TM gives a ScHf<sub>2</sub>Si<sub>2</sub>(100) slab [P4/mbm, no. 127] (film thickness 14.0 Å) a work function φ of 3.8 eV.